PBE+D3(BJ) predicts that a sheet of AgF2 (P21/c) (1 layer) has a heat of formation of -0.95 eV per atom.

GGA-PBEsol gives YInN2 (110) (P4/mmm) (7.2 Å slab) (remark: doubtful) a DOS near E_F (about ±0.2 eV) of 0.080 states/eV per atom.

rSCAN gives HfZr2N3 (Immm) a DOS near E_F (about ±0.4 eV) of 0.310 states/eV per atom.

GGA-PBEsol predicts that the (10-10) surface of Ca2NH (calcium nitride hydride) (P-3m1) (9.0 Å slab) has a calculated VBM–CBM gap of 1.28 eV.